{"formula": "hexagonal BaGe2Ni3(11-22)", "sg": "P63/mmc", "case": "no spin", "xc": "r2SCAN meta-GGA", "E_vac − EF [eV]": 3.02}